| Compound | Case | Functional | Remark | ⁷¹Ga NMR quadrupolar coupling parameter C_Q [MHz] |
|---|---|---|---|---|
| amorphous gallium zinc oxide with an atomic Ga:Zn ratio of 5:1 | Ga atom (bonded to 4 O; 3.44 Å from the defect) at an O vacancy (charge +2; the missing O was bonded to 3 Ga; nearest metals Ga at 1.6 Å, Ga at 2.2 Å, Ga at 2.6 Å, Ga at 3.3 Å and Ga at 3.4 Å) | LAK on r²SCAN geometries | such values missed their lab check; a learned potential made the glass; includes a lasting rearrangement of the glass | 11.2 |